Calculated properties

Q: What does DFT-r2SCAN give for FeIrCuZn (I-4m2)?
A: The theoretical bandgap is 0.00 eV.

Task: estimate the DFT-HSE06 result for CaScO(BO3) (Pnma).
Answer: theoretical bandgap 6.19 eV

Q: What does DFT-HSE06 give for Cs2Cd3Cl8 (C2/m)?
A: The theoretical bandgap is 5.03 eV.

Task: estimate the DFT-HSE06 result for PaNH2 (Pmmn).
Answer: theoretical bandgap 0.83 eV

Task: estimate the DFT-HSE06 result for Sc4BBr2Cl3 (C2/m).
Answer: theoretical bandgap 0.00 eV

Task: estimate the r2SCAN+rVV10 result for PdV2Se6 (C2/m).
Answer: theoretical bandgap 0.00 eV

Q: What does DFT-HSE06 give for Rb3Au3As2 (R-3m)?
A: The theoretical bandgap is 1.69 eV.

Task: estimate the DFT-HSE06 result for CsRhPuS3 (P21/m).
Answer: theoretical bandgap 0.00 eV

Q: What does DFT-r2SCAN give for Sc2Fe3Cu (P63/mmc)?
A: The theoretical bandgap is 0.00 eV.

Task: estimate the r2SCAN+rVV10 result for FrCu3SeS (P3m1).
Answer: theoretical bandgap 1.66 eV

Task: estimate the DFT-r2SCAN result for La3Mg2Ag (Cmmm).
Answer: theoretical bandgap 0.00 eV

Q: What does DFT-r2SCAN give for La2Pt3AlGe4 (P-4m2)?
A: The theoretical bandgap is 0.00 eV.

Q: What does r2SCAN+rVV10 give for MgMn3Se4 (Pmn21)?
A: The theoretical bandgap is 2.40 eV.

Q: What does DFT-HSE06 give for BiCu2RuO6 (C2/c)?
A: The theoretical bandgap is 1.73 eV.

Q: What does DFT-r2SCAN give for BaHfP2 (R-3m)?
A: The theoretical bandgap is 0.00 eV.

Task: estimate the DFT-r2SCAN result for CaAlCmO4 (I4mm).
Answer: theoretical bandgap 3.43 eV